{"compound": "H₂S on Cl-terminated Ge(111), all top-layer Ge dangling bonds capped by Cl", "system": "molecularly adsorbed at 0.80 per nm²", "method": "r2SCAN+rVV10", "remark": "not checked against measurements", "adsorption energy, negative when adsorption is favourable [eV]": -0.15}
{"compound": "Mo((CH3)3CN)2(N(CH3)2)2 adsorbed on Mo(110) precovered with 24.0 B per nm²", "system": "1.75 nm² cell", "method": "rev-vdW-DF2", "remark": "this method missed its lab check on clean surfaces; the search may have missed a lower arrangement of the layer", "surface binding energy of the adsorbate, E_b (negative if bound) [eV]": -3.93}
{"compound": "SiCl3CH3 adsorbed on Ru/Si-terminated CsCl-type RuSi(110)", "method": "r2SCAN+rVV10//rev-vdW-DF2", "remark": "the same calculation in rev-vdW-DF2 missed its lab check", "surface binding energy of the adsorbate, E_b (negative if bound) [eV]": -0.61, "formation energy ΔE_f with respect to gaseous CH₄, SiH₄, HCl and H₂ [eV]": -3.10}
{"compound": "SiMe3(NEt2) adsorbed on amorphous SiO2 with 2.1 OSiMe3 and 2.1 OH per nm²", "system": "coverage 0.69 per nm², intact", "method": "ωB97M-V//r2SCAN+rVV10", "remark": "not checked against measurements; one small patch, and a learned potential made the glass; the surface is metastable, as it has a lower form", "adsorption energy, negative when adsorption is favourable [eV]": -0.76}
{"compound": "SiH3(NMe2) adsorbed on hydroxylated monoclinic HfO2(-111), with 2.3 terminal OH and 2.3 bridging OH per nm²", "system": "molecularly adsorbed at 0.76 per nm²", "method": "HSE06-D3//r2SCAN+rVV10", "remark": "not checked against measurements", "adsorption energy, negative when adsorption is favourable [eV]": -1.71}
{"compound": "MeNHNH2 adsorbed on hydroxylated α-Al2O3(0001), with 15.3 bridging OH per nm²", "system": "molecularly adsorbed at 0.73 per nm²", "method": "r2SCAN+rVV10", "remark": "not checked against measurements", "adsorption energy, negative when adsorption is favourable [eV]": -0.75}
{"compound": "Al(NMe2)3 adsorbed on Si(100)-(2×1), with one H on each dimer atom", "system": "molecularly adsorbed at 0.85 per nm²", "method": "HSE06-D3//r2SCAN+rVV10", "remark": "not checked against measurements; counts from the monomer, though the vapour can be largely dimers; at best metastable, as a reacted form is lower in r2SCAN+rVV10", "adsorption energy, negative when adsorption is favourable [eV]": -0.75}
{"compound": "IrO3 adsorbed on Ir(111)", "method": "r2SCAN+rVV10//rev-vdW-DF2", "remark": "the same calculation in rev-vdW-DF2 missed its lab check", "surface binding energy of the adsorbate, E_b (negative if bound) [eV]": -3.60, "energy of formation from Ir(s), H₂O(g) and H₂(g) [eV]": 3.62}
{"compound": "Sn(NMe2)4 adsorbed on chlorinated rutile TiO2(110), with 2.6 terminal Cl and 2.6 bridging Cl per nm²", "system": "molecularly adsorbed at 0.87 per nm²", "method": "RPBE-D3//r2SCAN+rVV10", "remark": "not checked against measurements; the gap nearly closes, so it's sensitive to the cell and method; depends on the slab's thickness; a bond of the surface opens", "adsorption energy, negative when adsorption is favourable [eV]": -1.28}
{"compound": "Mo(CO)₆ on β-Si₃N₄(0001) with surface coverages of 6.0 OH/nm² and 6.0 NH/nm²", "system": "molecularly adsorbed at 0.67 per nm²", "method": "RPA+rSE@PBEsol//r2SCAN+rVV10", "remark": "not checked against measurements; the surface is metastable, as it has a lower form", "adsorption energy, negative when adsorption is favourable [eV]": -0.61}
{"compound": "Ru(PhEt)(chd) adsorbed on Ru(0001) precovered with 10.1 H per nm²", "system": "1.59 nm² cell, PhEt: ethylbenzene, chd: 1,3-cyclohexadiene", "method": "r2SCAN+rVV10//rev-vdW-DF2", "remark": "the same calculation in rev-vdW-DF2 missed its lab check on clean surfaces; the search may have missed a lower arrangement of the layer", "surface binding energy of the adsorbate, E_b (negative if bound) [eV]": -2.01, "adsorption energy penalty vs. the clean surface (positive = weaker binding) [eV]": 0.38}
{"compound": "HCl adsorbed on bare Ti-terminated TiN(111)", "system": "molecularly adsorbed at 1.08 per nm²", "method": "r2SCAN+rVV10", "remark": "this method missed its lab check; the slab's magnetism is unchecked; the slab's magnetism is probably much exaggerated; at best metastable, as a reacted form is lower in r2SCAN+rVV10", "adsorption energy, negative when adsorption is favourable [eV]": -0.41}
{"compound": "1,3-dimethylimidazol-2-ylidene adsorbed on bare Cu2O(111)", "system": "molecularly adsorbed at 0.81 per nm²", "method": "r2SCAN+rVV10", "remark": "at best metastable, as a reacted form is lower in r2SCAN+rVV10", "adsorption energy, negative when adsorption is favourable [eV]": -2.69}
{"compound": "OH on the bare platinum (111) surface", "system": "molecularly adsorbed at 0.94 per nm²", "method": "RPA@PBEsol//r2SCAN+rVV10", "adsorption energy, negative when adsorption is favourable [eV]": -1.96}